Calculated properties

At the rVV10 level, Hf$_4$Ni$_4$BiSb$_3$ (space group Fmm2) (remark: doubtful: the cell and its end members may not have kept one structure) shows an energy of mixing from HfNiBi and HfNiSb in the Pmma structure of -1.416 meV/atom.

At the PET-OMat-S (machine-learned potential) level, MgCdS$_2$(100) surface (space group Pna2$_1$) (7.1 Å film) shows a surface energy of 0.40 J/m2.

At the HSE06 level, InAl$_3$As$_2$Sb$_2$(11$\bar{2}$0) surface (space group R3m) (6.4 Å film) shows a computed smallest direct gap of 0.828 eV.

According to r²SCAN, a fluorine-on-oxygen substitution (site 1 of 4) in MgSiO$_3$ (space group Imm2) (1 in 18) has a lattice constant a of 2.795 Å, a lattice constant b of 10.83 Å, a lattice constant c of 5.889 Å, a mean distance from the doped site to its nearest neighbour of 1.988 Å and a change in volume per atom of 3.800 %.

At the r²SCAN+rVV10 level, Al substituting for Be in K2SrBe2F8 (space group R-3m) (1 in 8) shows a substitution energy of 3.62 eV.

According to r²SCAN, Ta5WPt2 (space group P-4m2) has a density of states within about 0.4 eV of the Fermi level of 0.911 states/eV per atom and an energy of mixing from W3Pt and Ta3Pt in the Pm-3n structure of -5.646 meV/atom.

At the HISS+SOC level, the (001) surface of TaNi (space group P4/nmm) (11.5 Å film) (remark: doubtful: it includes the strain energy of another functional's geometry) shows a surface energy of 3.92 J/m2.

At the r²SCAN+D3(BJ)-ATM level, La substituting for Y in Mg3Y3PdGa2 (space group P31m) (1 in 9) shows a density of states within about 0.4 eV of the Fermi level of 0.668 states/eV per atom.

At the rVV10 level, a neutral missing selenium atom (site 2 of 2) in Hf$_2$S$_2$SeTe (space group P1) (24-atom cell, from the pure elements) (remark: doubtful: it relaxed to a cell whose proportions differ from the given one's by over 8%) shows a formation energy of 3.55 eV.

According to r²SCAN-L, Rb2CrCl4 (space group I4/mmm) has a density of states within about 0.2 eV of the Fermi level of 0.131 states/eV per atom, a spin polarisation near the Fermi level of 100 % and a largest spin moment on one atom of 3.726 μB. Experiment gives it an ordered moment of 3.8 μB (K2NiF4 type, for Cr, 4.3 K, neutron scattering).

According to HSE06, a sulfur-on-nitrogen substitution (next to 1 As) in Mg$_2$AsN$_3$ (space group Cmc2$_1$) (1 in 24) (remark: doubtful: a label or description may not fit the structure that was computed) has a mean distance from the doped site to its nearest neighbour of 2.308 Å.

At the HSE06 level, Nb$_5$Mo$_4$Cu (space group P4/mmm) shows a density of states within about 0.2 eV of the Fermi level of 0.662 states/eV per atom.

According to r²SCAN, the (010) surface of TiMn2Pt3 (space group Cmmm) (11.8 Å film) (remark: not the ground state; doubtful) has a density of states within about 0.2 eV of the Fermi level of 0.568 states/eV per atom, a spin polarisation near the Fermi level of -35.90 % and a largest spin moment on one atom of 4.493 μB.

At the PBEsol level, RbRuF6 (space group R-3m) shows a computed band gap of 1.17 eV.

According to r²SCAN, Fe$_6$CoPt (space group I4/mmm) has a density of states within about 0.4 eV of the Fermi level of 0.429 states/eV per atom, a spin polarisation near the Fermi level of -40.13 % and a largest spin moment on one atom of 2.937 μB.

At the PBEsol level, ZrTaAlC (space group Imm2) shows a density of states within about 0.4 eV of the Fermi level of 0.326 states/eV per atom and an energy of mixing from Ta2AlC and Zr2AlC in the P63/mmc structure of -14.09 meV/atom.